Simulation summary

AlSe (P6$_{3}$/mmc) by r2SCAN and r2SCAN+rVV10 => ion-clamped dielectric constant 5.90, ionic dielectric constant ε$_{ion}$ 1.73, index of refraction 2.43, n$_{max}$ − n$_{min}$ 0.319, sub-gap reflectivity R 0.174, electronic dipole polarizability 7.41 Å³ per formula unit